| formula | space group | case | method | remark | E_f [eV atom⁻¹] | experiment |
|---|---|---|---|---|---|---|
| Mg2ZnAl intermetallic | P63/mmc | - | MS-PBEl | - | 0.03 | - |
| Mo3Pd intermetallic | Pm-3n | - | r2SCAN meta-GGA | - | 0.11 | - |
| palladium platinum cadmium sulfide (Pd2PtCd2S8) | C2/m | - | r2SCAN meta-GGA | - | -0.37 | - |
| AgCuCdSiTe4 | I-4 | - | PET-OMat-S (machine-learned potential) | - | -0.18 | - |
| LiH3N3C3Se3Cl | R3m | - | r2SCAN meta-GGA | - | -0.16 | - |
| RbKMgSnTe4 | P422 | - | r2SCAN meta-GGA | - | -0.91 | - |
| Fe3Cu2 intermetallic | R-3m | - | HSE06 hybrid DFT | not the ground state; doubtful: it includes the strain energy of another functional's geometry | 0.29 | - |
| Hf2Ti2MoIr3 | I-4m2 | - | HSE06 hybrid DFT | doubtful: it includes the strain energy of another functional's geometry | -0.93 | - |
| TiRhCoCd intermetallic | F-43m | - | HSE06 hybrid DFT | - | -0.24 | - |
| titanium indium oxide (Ti6In2O) | P-3m1 | initially P-3m1 | MS0 | doubtful: it includes the strain energy of another functional's geometry | -0.83 | - |
| Sn3PtS7Te | R3m | - | GGA-PBEsol | - | -0.38 | - |
| calcium lanthanum lead oxide (CaLa2PbO6) | R-3 | - | MACE-MPA-0 (machine-learned potential) | - | -2.73 | - |
| strontium rhodium bromide (SrRhBr6) | R-3m | - | GGA-PBEsol | - | -1.07 | - |
| SbCr2AlO6 | R3 | - | WC | doubtful: it includes the strain energy of another functional's geometry | -2.09 | - |
| Ga2B4N5P | P3m1 | - | r2SCAN+rVV10 | - | 0.02 | - |
| ScNbMn2 | P4/mmm | - | GGA-PBEsol | - | -0.03 | - |
| lanthanum zirconium palladium germanide (LaZrPd2Ge2) | P-3m1 | - | vdW-DF2 | - | -0.75 | - |
| SnSiAs2 | I-42d | - | mBEEF | - | 0.13 | - |
| bismuth tantalum sulfide (BiTaS4) | C2/m | - | MS0 | doubtful: it includes the strain energy of another functional's geometry | -0.59 | - |
| Cu2CdSiSe2Te2 | Fmm2 | - | TM | doubtful: it includes the strain energy of another functional's geometry | -0.17 | - |
| CaMgPH | R-3m | - | MACE-MPA-0+D3(BJ) (machine-learned potential) | - | -0.87 | - |
| Pb4CdSeTe4 | I4/mmm | - | SCAN | - | -0.39 | - |
| HfMoSe3Te | Pm | - | r2SCAN+rVV10 | - | -0.86 | - |
| Ni7Pt2 intermetallic | P-31m | - | DFT-LDA | doubtful: it includes the strain energy of another functional's geometry | 0.03 | - |
| Ir3CuAl4 intermetallic | I4/mmm | I4/mmm ordered phase, 42% dissimilar pairs | SevenNet-l3i5 (machine-learned potential) | - | -0.79 | - |
| Al2Te3 (aluminium telluride) | I41md | - | r2SCAN meta-GGA | - | -0.55 | Al2Te3 (phase not stated): formation enthalpy = -78 kcal/mol (298 K, combustion microbomb calorimetry) |
| RuAl2 intermetallic | Fddd | - | AM05 | - | -0.68 | - |
| Cu5FCl4 | I4/mmm | - | SevenNet-l3i5+D3(BJ) (machine-learned potential) | - | -0.34 | - |
| FePt3Ni3 intermetallic | R3m | - | BEEF-vdW | doubtful: it includes the strain energy of another functional's geometry | 0.01 | - |
| Ru3Ag2Cu2 intermetallic | I4mm | - | TPSS | doubtful: it includes the strain energy of another functional's geometry | 0.31 | - |
| CrPt4 | P-1 | - | GGA-PBEsol | - | -0.15 | - |
| C17H15AsO4 | P1 | - | MS-PBEl | doubtful: it includes the strain energy of another functional's geometry | -0.15 | - |